{"formula": "CoAg", "sg": "P63/mmc", "xc": "DFT-PBEsol", "elastic tensor component C12 [GPa]": 153.1, "elastic tensor component C13 [GPa]": 86.71, "elastic tensor component C33 [GPa]": 236.8, "elastic tensor component C44 [GPa]": 42.57, "maximum site-projected spin moment [μB]": 1.737, "Poisson's ratio (Hill)": 0.339}
{"formula": "Bh CoPt", "sg": "P-6m2", "experiment": "CoPt (CuAuI type, P4/mmm): ordered moment = 1.6 μB (for Co, atomically ordered)", "xc": "DFT-PBEsol", "elastic tensor component C12 [GPa]": 185.8, "elastic tensor component C13 [GPa]": 163.8, "elastic tensor component C33 [GPa]": 424.8, "elastic tensor component C44 [GPa]": 89.13, "maximum site-projected spin moment [μB]": 1.893, "Poisson's ratio (Hill)": 0.314}
{"formula": "CoCu3", "sg": "Pm-3m", "xc": "DFT-PBEsol", "elastic tensor component C12 [GPa]": 159.5, "elastic tensor component C44 [GPa]": 97.80, "maximum site-projected spin moment [μB]": 1.290, "Poisson's ratio (Hill)": 0.354, "longitudinal sound velocity vl (polycrystalline) [km s⁻¹]": 5.212, "transverse acoustic velocity vT in polycrystalline form [km s⁻¹]": 2.480}
{"formula": "intermetallic MnFeCo", "sg": "I4mm", "xc": "DFT-PBEsol", "elastic tensor component C12 [GPa]": 128.0, "elastic tensor component C13 [GPa]": 112.1, "elastic tensor component C33 [GPa]": 217.6, "elastic tensor component C44 [GPa]": 137.5, "maximum site-projected spin moment [μB]": 2.189, "Poisson's ratio (Hill)": 0.246}
{"formula": "FePtNi", "sg": "P3m1", "xc": "DFT-PBEsol", "elastic tensor component C12 [GPa]": 156.3, "elastic tensor component C13 [GPa]": 141.6, "elastic tensor component C33 [GPa]": 395.3, "elastic tensor component C44 [GPa]": 79.61, "maximum site-projected spin moment [μB]": 2.775, "Poisson's ratio (Hill)": 0.311}